Computed values

[r2SCAN+rVV10 with HSE06 band edges] Cu₂O (110)/PbS (110) interface: valence offset (film less substrate) = -0.0778 eV, conduction offset (film less substrate) = 1.43 eV
[r2SCAN+rVV10] Au (111) grown on ZnGeO₃ (0001) (remark: this method failed a lab check: work of separation): work of separation = 1.00 J/m²
[r2SCAN+rVV10] Hf (0001) grown on CdSiAs₂ (110): shortest distance across = 2.60 Å, interface dipole = 0.309 eV
[HSE06 + spin-orbit coupling] Ga₀.₀₆₂₅Al₀.₉₃₇₅As/GaP₀.₁₂₅As₀.₈₇₅ heterostructure grown on GaAs(001): electron barrier from the first layer into the second = -0.0533 eV, hole barrier from the first layer into the second = -0.514 eV, calculated first layer's gap = 1.97 eV, calculated second layer's gap = 1.40 eV